Simulation summary

Q: What does r²SCAN give for Mg₄Hg₂STe₅ (space group P3m1)?
A: The energy of formation is -0.7 eV per atom.

Task: estimate the GGA-PBEsol result for K2TeBr4I2 (space group C2/m).
Answer: volume 36 Å³ per atom

Q: What does HSE06+D3 give for C₂₆H₁₆Te₂ (space group P2₁/c)?
A: The volume is 11 Å³ per atom.

Task: estimate the PET-OMat-S (machine-learned potential) result for NaRuFeP2 (space group C2).
Answer: volume 15 Å³ per atom

Q: What does HSE give for Zr₂SnC MAX phase?
A: The volume is 18 Å³ per atom.

Task: estimate the rVV10 result for MoVS₃Se (space group Pm).
Answer: lowest optical phonon at the zone centre (negative if imaginary) 88.19 cm⁻¹

Q: What does GGA-PBEsol give for AlBNSb (space group P3m1)?
A: The density of states within about 0.4 eV of the Fermi level is 0.157 states/eV per atom.

Q: What does HSE give for InAl6P7 (space group R3m) (+1% uniaxial strain along [11-20])?
A: The mean transverse strain is -0.252 %.

Task: estimate the r2SCAN+SOC result for H-type La₂Si₂O₇ (uniaxial [010] strain of +1.5%, laterally clamped).
Answer: calculated band gap 5.3 eV

Task: estimate the HSE06+BSE result for MgLa₂ZrO₆ (space group R3̄) (biaxially strained by +0.5% in the (0001) plane) (remark: doubtful).
Answer: binding energy of the lowest direct exciton 0.685 eV, energy of the lowest bright exciton 5.444 eV, onset of strong absorption (10 per μm) 5.511 eV, reflectance at 589 nm 13.37 % and refractive index at 589 nm 2.153

Task: estimate the r²SCAN result for V5Ir (space group Cmmm) (at 8 GPa).
Answer: volume 13 Å³ per atom

Q: What does TASK give for Ba₃Pb₂Nb₄O₁₅ (space group P3m1) (remark: doubtful)?
A: The mean electron mass is 1.07 electron masses.

Q: What does HSE give for CrPt₂ (space group Cm) (in the CrIr₂ lattice)?
A: The calculated band gap is 0.0 eV.

Q: What does GGA-PBEsol give for Pb₃HgSnS₅ (space group R3m)?
A: The volume is 24 Å³ per atom.

Task: estimate the r2SCAN+D3(BJ) result for CClN (space group I4mm) (P = 3 GPa).
Answer: calculated smallest direct gap 5.001 eV

Task: estimate the r²SCAN result for TiZnIn (space group P6₃/mmc).
Answer: energy of formation -0.2 eV per atom

Q: What does GGA-PBEsol give for Ta₂MoO₈ (space group Cmm2) (biaxially strained by +0.8% in the (100) plane)?
A: The hole mass (harmonic mean over directions) is 2.458 m_e, the energy relative to the unstrained cell is 2.079 meV/atom and the mean in-plane stress, positive in tension is 3.188 GPa.

Task: estimate the r²SCAN result for NiAg5In4 (space group C2/m).
Answer: energy of formation 0.0 eV per atom

Q: What does SevenNet-l3i5 (machine-learned potential) give for Ni₃PtCu₃ (space group R3m)?
A: The shear modulus (Hill average) is 57.43 GPa, the Young's modulus (Hill average) is 155.1 GPa, the elastic constant C11 is 318.4 GPa, the elastic constant C12 is 170.3 GPa, the elastic constant C13 is 108.4 GPa and the elastic constant C33 is 208.7 GPa.

Q: What does HSE give for LuGa₂Al₂ (space group I4/mmm)?
A: The calculated band gap is 0.0 eV.

Task: estimate the GGA-PBEsol result for W₃Si₂ (space group P4/mbm) (biaxially strained by -1% in the (001) plane) (remark: doubtful).
Answer: density of states within about 0.2 eV of the Fermi level 0.485 states/eV per atom

Task: estimate the MACE-MPA-0 (machine-learned potential) result for Hg8SeTe7 (space group R3m).
Answer: shear modulus (Hill average) 14.29 GPa, Young's modulus (Hill average) 38.04 GPa, elastic constant C11 61.19 GPa, elastic constant C12 28.02 GPa, elastic constant C13 23.48 GPa and elastic constant C33 65.98 GPa

Q: What does r²SCAN give for In₅SnSb₂AsTe (space group P1) (biaxially strained by +2% in the (001) plane)?
A: The energy relative to the unstrained cell is 5.599 meV/atom and the mean in-plane stress, positive in tension is 1.315 GPa.

Q: What does MEAM (force field) give for PtNi₄ (space group I4/m) (biaxially strained by +0.8% in the (001) plane)?
A: The volume is 12 Å³ per atom.